Formula; Symmetry; Functional; Result
ScBaSe3; No. 12; r2SCAN+rVV10; "magnitude of the Sc quadrupole coupling constant 14.9 MHz; highest zero-field quadrupole resonance frequency of the Sc nuclei 3.11 MHz"
Ga2HfSc; No. 38; r²SCAN; "magnitude of the Hf quadrupole coupling constant 354 MHz; highest zero-field quadrupole resonance frequency of the Hf nuclei 73.5 MHz"
Sn2Cu2Ca; No. 12; r²SCAN; "magnitude of the Cu quadrupole coupling constant 13.7 MHz; highest zero-field quadrupole resonance frequency of the Cu nuclei 7.17 MHz; electric field gradient (EFG) V_zz at tin nuclei -19.3 ×10²¹ V/m²; asymmetry parameter of the electric field gradient at Sn 0.84"
InScF4; No. 15; r²SCAN; "magnitude of the In quadrupole coupling constant 131 MHz; highest zero-field quadrupole resonance frequency of the In nuclei 21.9 MHz"
MgVPd14; P4/mmm; r²SCAN; "magnitude of the V quadrupole coupling constant 1.50 MHz; highest zero-field quadrupole resonance frequency of the V nuclei 0.322 MHz"
Mg2Pt9Bi; P4/mmm; r²SCAN; "magnitude of the Bi quadrupole coupling constant 203 MHz; highest zero-field quadrupole resonance frequency of the Bi nuclei 33.8 MHz"
NpO2Br2; No. 139; r2SCAN+rVV10; "magnitude of the Br quadrupole coupling constant 143 MHz; highest zero-field quadrupole resonance frequency of the Br nuclei 71.5 MHz"
KBa4Bi3O; I4/mcm; r2SCAN+rVV10; "magnitude of the Ba quadrupole coupling constant 48.4 MHz; highest zero-field quadrupole resonance frequency of the Ba nuclei 27.2 MHz; electric field gradient (EFG) V_zz at oxygen nuclei -0.28 ×10²¹ V/m²; asymmetry parameter of the electric field gradient at O 0.00; magnitude of the O quadrupole coupling constant 0.174 MHz; highest zero-field quadrupole resonance frequency of the O nuclei 0.052 MHz"